First-principles data

the reaction Ru(tmm)(CO)3* → Ru(CO)3* + tmm* on Ru(0001) precovered with 7.5 NH per nm² (1.59 nm² cell, tmm: trimethylenemethane) was studied in harmonic transition-state theory on r2SCAN+rVV10//rev-vdW-DF2 (remark: the same calculation in rev-vdW-DF2 missed its lab check on clean surfaces' barriers; the barrier may be too high, as the path starts above the reactants' lowest state; DFT didn't follow the whole path; may be too fast, as any rise to the separated fragments isn't counted), where its log10 of the forward rate constant in s⁻¹ at 200 °C equals -5.0, its log10 of the forward rate constant in s⁻¹ at 300 °C equals -1.7, its log10 of the forward rate constant in s⁻¹ at 400 °C equals 0.6 and its log₁₀ of the reaction probability per gas-surface collision at 300 °C, without blocking by the layer equals 0.0.
the reaction Mo(N(CH3)2)4* + H* → Mo(N(CH3)2)3* + HN(CH3)2* on Mo(110) precovered with 11.4 H per nm² (1.75 nm² cell) was studied in harmonic transition-state theory on RPBE//rev-vdW-DF2 (remark: may be too fast, as any rise to the separated fragments isn't counted), where its log₁₀(k1/s⁻¹), forward step, per site with θ = 1 for each adsorbed reactant, T = 200 °C equals -4.7, its log₁₀(k1/s⁻¹), forward step, per site with θ = 1 for each adsorbed reactant, T = 300 °C equals -1.7 and its log₁₀(k1/s⁻¹), forward step, per site with θ = 1 for each adsorbed reactant, T = 400 °C equals 0.5.
Within harmonic transition-state theory on r2SCAN+rVV10//rev-vdW-DF2, the decomposition of surface-bound CF₃ to surface-bound CF₂ and fluorine adatom on Rh(111) (remark: the same calculation in rev-vdW-DF2 missed its lab check on barriers; the slab's lower magnetic state isn't used) is found to have a log10 of the forward rate constant in s⁻¹ at 200 °C of 9.3, a log10 of the forward rate constant in s⁻¹ at 300 °C of 9.9, a log10 of the forward rate constant in s⁻¹ at 400 °C of 10.3 and a log₁₀(k_−1/s⁻¹), reverse step, per site with θ = 1 for each reacting adsorbate, T = 300 °C of 7.6.